Simulation summary

We ran AM05 on CsLiHfBr4Cl2 (C2) and found that its E_f is -1.70 eV/atom. When AuGaTe2 (P3m1) is calculated with revTPSS (remark: doubtful: it includes the strain energy of another functional's geometry), the E_f is 0.04 eV/atom. We ran GAM on PbCdSe2 (P4/nmm) and found that its E_f is -0.37 eV/atom. When Ta2MoWC2 (P3m1) is calculated with r2SCAN meta-GGA, the E_f is -0.39 eV/atom.